DFT results

silicon (space group Ia-3, #206) was studied in MACE-MPA-0 (machine-learned potential), where its bulk modulus equals 67 GPa. In experiments on Si (Ia-3), the bulk modulus is 117 GPa (Si-III (bc8), pressure derivative fixed at 5, compression). Within r2SCAN, SrFe2F7 (space group C2) is found to have a net magnetic moment of 0.00 μB per atom. Within PET-OMAD-S (machine-learned potential), InBSi (space group P6_3/mmc, #194) is found to have a lowest optical phonon at the zone centre (negative if imaginary) of -47.38 cm⁻¹. Within HSE06, a two-dimensional (2D) nanosheet of W2S3Se (remark: doubtful) is found to have an ionization potential of 6.11 eV. Within LDA, Zr2HfPb3O9 (space group P3m1, #156) (remark: doubtful: it includes the strain energy of another functional's geometry) is found to have a formation energy of -2.82 eV per atom. Within PET-OMat-S (machine-learned potential), PbGeSeTe (space group P4/mmm, #123) (remark: without LO-TO splitting) is found to have a highest zone-center phonon frequency of 96 cm⁻¹. CdLa4OS6 (space group P6_3mc, #186) was studied in PBE, where its lowest optical phonon at the zone centre (negative if imaginary) equals 34.62 cm⁻¹. InSc3S3Se3 (space group R3m, #160) was studied in PBE+D3(BJ), where its formation energy equals -1.50 eV per atom.